crystal, symmetry, functional, remark, formation energy from the elements [eV per atom]
HgSnSeTe, P-6m2, DFT-LDA, doubtful: it includes the strain energy of another functional's geometry, -0.02
CuLaOTe, P4/nmm, GGA-PBEsol, -, -1.94
Nb4PtZn, C2/m, DFT-LDA, -, -0.11
ordered Ta0.625Nb0.375C, R3m, PET-OMAD-S (machine-learned potential), -, -0.67